{"compound": "AlPO₄", "space_group": "P2₁", "system": "(010) in-plane biaxial strain of +1.5%", "method": "PBE", "lattice constant a [Å]": 5.163, "lattice constant b [Å]": 8.485, "lattice constant c [Å]": 5.239, "density [g/cm³]": 2.027, "mean distance to the nearest neighbour [Å]": 1.573, "shortest distance from Al to its first shell of neighbours [Å]": 1.744, "lab value": "unstrained AlPO4 (berlinite, P3121): density 2.616 g/cm³ (X-ray cell)"}
{"compound": "Li₂FeZrF₈", "space_group": "I-4", "method": "PBE+U", "volume [Å³/atom]": 11.1}
{"compound": "YNbCoAu", "space_group": "Amm2", "system": "+1.5% axial strain in the [001] direction", "method": "r2SCAN", "lattice constant a [Å]": 3.950, "lattice constant b [Å]": 3.376, "lattice constant c [Å]": 11.32, "density [g/cm³]": 9.627, "mean distance to the nearest neighbour [Å]": 2.652, "shortest distance from Y to its first shell of neighbours [Å]": 2.639}
{"compound": "LaScO₃", "space_group": "P-3m1", "system": "in the LaYO₃ lattice", "method": "PBE", "lowest optical phonon at the zone centre (negative if imaginary) [cm⁻¹]": -48.94, "mean electronic relative permittivity": 4.966}
{"compound": "PbZrBr₆", "system": "2D form", "method": "rSCAN", "ionization energy [eV]": 7.34}
{"compound": "MnSe", "space_group": "Cmcm", "method": "PBEsol", "density [g/cm³]": 6.135, "mean distance to the nearest neighbour [Å]": 2.602, "lattice constant a [Å]": 3.670, "lattice constant b [Å]": 6.623, "lattice constant c [Å]": 5.965, "mean distance from the Mn site to its 6 nearest neighbours [Å]": 2.628, "lab value": "MnSe (Fm-3m): density 5.55 g/cm³ (288 K)"}
{"compound": "Fe2CoNi", "space_group": "Cmcm", "system": "on the lattice of Fe2CoPd", "method": "PBE", "density of states within about 0.2 eV of the Fermi level [states/eV per atom]": 0.904, "spin polarisation near the Fermi level [%]": -66.25, "largest spin moment on one atom [μB]": 2.856}
{"compound": "Ag2AuSn", "space_group": "P3m1", "system": "on the lattice of Ag2CuSn", "method": "PBEsol", "remark": "doubtful", "density of states within about 0.2 eV of the Fermi level [states/eV per atom]": 0.291}
{"compound": "W₂Mo₂Se₃STe₄", "system": "2D form, +1.5% equibiaxial in-plane strain", "method": "HSE06@PBE", "computed smallest direct gap [eV]": 1.577}
{"compound": "CuSO₃", "space_group": "P2₁/m", "method": "LDA+U", "remark": "doubtful", "mean electron effective mass [m_e]": 0.82}
{"compound": "W₃MoSe₈", "space_group": "Pmm2", "system": "(010) in-plane biaxial strain of +3%", "method": "rev-vdW-DF2", "volume [Å³/atom]": 21.5}
{"compound": "TiO₂", "space_group": "P6₂22", "method": "SevenNet-l3i5 (machine-learned potential)", "formation energy [eV/atom]": -3.01, "lab value": "TiO2 (phase not stated): formation enthalpy -939.7 kJ/mol (298.15 K)"}